{"compound": "α-quartz silicon(IV) oxide", "system": "zirconium on the silicon site, charge 0, atom: O with 1 Si at 1.61 Å and 1 Zr at 1.94 Å, 1.9 Å from the defect", "method": "HSE06 ΔSCF on r2SCAN geometries", "remark": "such values missed their lab check", "EB(O 1s) − EB(O 1s, perfect crystal) [eV]": -1.04}
{"compound": "a-InGaZnO4 at a low density of 5.53 g/cm³", "system": "O atom (neighbours Zn at 1.83 Å (which has 3 O), Ga at 1.84 Å (4 O), In at 2.15 Å (6 O); 3.07 Å from the defect) at an O vacancy (charge +2; the missing O was bonded to 1 Ga and 3 Zn; nearest metals Ga at 2.3 Å, Zn at 2.6 Å, Zn at 3.1 Å, Zn at 3.5 Å and Ga at 3.6 Å)", "method": "HSE06 ΔSCF on r2SCAN geometries", "remark": "not checked against measurements; a learned potential made the glass; without the cell's charged background, about 0.2 eV higher per unit of positive charge", "oxygen 1s core-level binding energy minus its mean value in the film without defects [eV]": -0.15}
{"compound": "m-hafnium(IV) oxide", "system": "interstitial copper atom, charge +1, atom: O with 1 Cu at 1.91 Å and 3 Hf at 2.11 to 2.20 Å, 1.9 Å from the defect", "method": "HSE06 ΔSCF on r2SCAN geometries", "remark": "such values missed their lab check", "O 1s binding energy shift with respect to the corresponding site in the pristine bulk [eV]": 0.80, "O 1s XPS chemical shift vs. the mean of all oxygen sites in the defect-free crystal [eV]": 0.54}